Calculated properties

When a Ga atom (bonded to 4 O; 3.89 Å from the defect) at interstitial H (charge -1; as H on metal; nearest metals Ga at 1.5 Å, Zn at 2.1 Å, Ga at 2.5 Å, Ga at 2.8 Å and Ga at 2.9 Å) in a-Ga-Zn-O (cation ratio Ga:Zn = 5:1) is calculated with DFT (r2SCAN) (remark: such values missed their lab check; a learned potential made the glass; usually not the lowest form at this charge; the sign means little, as η is near 1), the ⁷¹Ga NMR quadrupolar coupling parameter C_Q is 20.9 MHz and the quadrupolar asymmetry parameter ηQ is 0.91.
We ran HSE06 on r²SCAN geometries on a Ga atom (bonded to 4 O; 2.87 Å from the defect) at interstitial H (charge -1; as H on metal; nearest metals Ga at 1.6 Å, Zn at 1.8 Å, Ga at 2.8 Å, Ga at 2.9 Å and Ga at 3.0 Å) in amorphous multicomponent oxide with In, Ga and Zn cations in a mole ratio of 1:4:1 (remark: such values missed their lab check; a learned potential made the glass; usually not the lowest form at this charge) and found that its ⁷¹Ga NMR quadrupolar coupling parameter C_Q is 12.5 MHz.
We ran DFT (r2SCAN) on a Ga atom (bonded to 5 O; 2.46 Å from the defect) at interstitial H (charge +1; as a hydroxyl; nearest metals Ga at 2.3 Å, Ga at 2.5 Å, Ga at 2.5 Å, Ga at 2.7 Å and Zn at 2.8 Å) in a-Ga-Zn-O (cation ratio Ga:Zn = 2:1) (remark: such values missed their lab check; a learned potential made the glass; includes a lasting rearrangement of the glass) and found that its ⁷¹Ga NMR quadrupolar coupling parameter C_Q is 14.0 MHz and its quadrupolar asymmetry parameter ηQ is 0.59.
When a Ga atom (bonded to 4 O and 1 H; to 5 O without the defect; 1.89 Å from the defect) at an O vacancy holding one H (charge -1; as H on metal; the missing O was bonded to 3 Ga; nearest metals Ga at 1.9 Å, Ga at 2.0 Å, Ga at 2.2 Å, Ga at 3.0 Å and Ga at 3.2 Å) in non-crystalline Ga2O3 is calculated with DFT (r2SCAN) (remark: such values missed their lab check; a learned potential made the glass; metals trap two of the electrons), the ⁷¹Ga NMR quadrupolar coupling parameter C_Q is -18.6 MHz and the quadrupolar asymmetry parameter ηQ is 0.68.